First-principles data

HSE06 ΔSCF on r2SCAN geometries run on amorphous InGaZnO4, O atom (neighbours Zn at 1.84 Å (which has 3 O), Zn at 1.97 Å (5 O), In at 2.08 Å (5 O); 2.98 Å from the defect) at an O vacancy holding one H (charge +1; as H on metal; the missing O was bonded to 2 In, 1 Ga and 1 Zn; nearest metals Ga at 1.7 Å, In at 2.4 Å, Zn at 2.6 Å, In at 2.8 Å and Zn at 3.2 Å) (remark: not checked against measurements; a learned potential made the glass; without the cell's charged background, about 0.2 eV higher per unit of positive charge) finished: O 1s core-level binding energy shift relative to the O average in the defect-free film = -0.41 eV
r2SCAN ΔSCF on r2SCAN+rVV10 geometries run on hydroxylated (111)-oriented MgO slab with 13.1 bridged OH groups per nm², O atom (in CH3O3S; bonded to S; accepting an H bond from O; one of 2 alike) of the adsorbed product of the step OH* + MeSO3H → O3SMe* + H2O, surface concentration Γ = 1.09 nm⁻² (remark: not checked against measurements; the product may have lower forms) finished: ΔBE(O 1s) relative to gas-phase MeSO3H (O bonded to S) = -3.23 eV, initial-state part of the O 1s shift (relative to O bonded to S in gaseous MeSO3H) = -2.05 eV, final-state (screening) part of the O 1s shift (relative to O bonded to S in gaseous MeSO3H) = -1.18 eV
r2SCAN ΔSCF run on m-hafnium oxide, N(O)–V(O) complex, charge -1, on the O site with 4 Hf at 2.14 to 2.25 Å, atom: O with 3 Hf at 2.02 to 2.15 Å and 1 N at 2.56 Å, 2.6 Å from the defect (remark: such values missed their lab check) finished: O 1s binding energy shift with respect to the corresponding site in the pristine bulk = -0.45 eV, O 1s BE shift referenced to the mean over O sites in the pristine host = -0.70 eV, initial-state contribution to the O 1s core-level shift relative to the same site in the perfect crystal = -0.39 eV, screening contribution to the O 1s binding-energy shift with respect to the corresponding site in the pristine crystal = -0.06 eV
r2SCAN ΔSCF on HSE06 geometries run on SiO2/4H-SiC stack with (0001) and (000-1) interfaces (model 3), O atom (bonded to 2 Si at 1.65 to 1.67 Å with an angle of 136°; 1.0 Å into the amorphous SiO2 from the interface at the Si face (0001) of 4H-SiC) in a stack (remark: atoms' shifts narrowly missed their lab check; one small model of the interface) finished: O 1s CLS vs. mean BE inside a-SiO2 = -0.74 eV
PBEsol ΔSCF on r2SCAN+rVV10 geometries run on low-cristobalite SiO2 (101) facet terminated by single silanols at 4.9/nm², O atom (in Cl3H3HfO4Ta; bonded to H and Ta) of the adsorbed product of the step Ta-O-H* + HfCl4 → Ta-O-HfCl3* + HCl (earlier: TaCl5 binds at O-H and loses Cl as HCl, then H2O replaces the grafted group's Cl with OH, releasing HCl (four times)), surface concentration Γ = 0.61 nm⁻² (remark: not checked against measurements; the product may have lower forms) finished: ΔBE(O 1s) vs. gas-phase H2O (reference O bonded to 2 H) = -1.42 eV
PBEsol ΔSCF on HSE06 geometries run on a-Al2O3-coated a-InGaZnO4, O atom (bonded to 1 Si at 1.63 Å, 1 Al at 2.03 Å and 1 Ga at 2.03 Å; bonded to the added Si; 0.9 Å into the amorphous InGaZnO4 from the interface) at Si on Ga's site with added H (charge +2; 2.2 Å into the amorphous InGaZnO4 from the interface) in a stack (remark: atoms' shifts narrowly missed their lab check; one small model of the interface; includes a wider rearrangement of the stack) finished: change in the same atom's O 1s binding energy on introducing the defect = 1.56 eV, ΔE_B^initial(O 1s) vs. the same atom without the defect = 1.20 eV, ΔE_B^final(O 1s), screening term only, vs. the same atom without the defect = 0.36 eV
RPBE ΔSCF on r2SCAN+rVV10 geometries run on Ru(0001) with a quarter monolayer of atomic oxygen adsorbed at hcp hollows in a (2×2) arrangement, O atom (bonded to H and C, and to Ru of the surface; donating an H bond to O) of intact adsorbed tBuOH, surface concentration Γ = 0.99 nm⁻² (remark: not checked against measurements) finished: core-level O 1s binding-energy shift (relative to O bonded to H and C in gaseous tBuOH, after adding the adsorbate-free surface's work function) = -0.66 eV
HSE06 ΔSCF run on nitrided SiO2/Si(110), O atom (bonded to 2 Si at 1.59 to 1.60 Å with an angle of 147°; 5.8 Å into the amorphous SiO2 from the interface) in a stack (remark: atoms' shifts narrowly missed their lab check; one small model of the interface) finished: O 1s CLS vs. mean BE inside a-SiO2 = -0.08 eV
HSE06 ΔSCF on r2SCAN geometries run on non-crystalline In–Ga–Zn oxide with [In]:[Ga]:[Zn] = 1:3:6, O atom (neighbours Ga at 1.88 Å (which has 4 O), Zn at 1.98 Å (4 O), Zn at 2.10 Å (4 O), In at 2.25 Å (5 O)), quenched, defect-free, sample ID 2 (remark: not checked against measurements; a learned potential made the glass) finished: O 1s core-level binding energy shift relative to the O average in the defect-free film = 0.49 eV
r2SCAN ΔSCF run on non-crystalline In–Ga–Zn oxide with [In]:[Ga]:[Zn] = 1:1:2, O atom (neighbours In at 2.03 Å (which has 4 O), Zn at 2.13 Å (4 O), Zn at 2.13 Å (4 O), In at 2.44 Å (6 O); 2.6 Å from the defect) at an O vacancy holding one H (charge +1; as H on metal; the missing O was bonded to 3 In and 1 Zn; nearest metals Zn at 1.9 Å, In at 2.2 Å, In at 2.3 Å, In at 2.7 Å and Zn at 3.6 Å) (remark: not checked against measurements; a learned potential made the glass; includes a lasting rearrangement of the glass; without the cell's charged background, about 0.2 eV higher per unit of positive charge) finished: O 1s core-level binding energy shift relative to the O average in the defect-free film = 0.27 eV
PBEsol ΔSCF on r2SCAN geometries run on diamond cubic Si in Fd-3m, Se on Si's site next to interstitial O, charge 0, atom: O with 2 Si at 1.61 to 1.63 Å, part of the defect (remark: such values missed their lab check; one k-point can split like atoms by about 0.3 eV) finished: O 1s core-level shift with respect to the oxygen interstitial in the 0 charge state = 0.33 eV
r2SCAN ΔSCF on r2SCAN+rVV10 geometries run on amorphous Al2O3 with 7.2 OH per nm², O atom (bonded to C, and to Al of the surface) of intact adsorbed EtCOOH, coverage 0.90 per nm² (remark: not checked against measurements; one small patch, and a learned potential made the glass; the surface is metastable, as it has a lower form) finished: core-level O 1s binding-energy shift (relative to O bonded to C in gaseous EtCOOH) = 0.07 eV, initial-state part of the O 1s shift (relative to O bonded to C in gaseous EtCOOH) = 1.12 eV, final-state (screening) part of the O 1s shift (relative to O bonded to C in gaseous EtCOOH) = -1.05 eV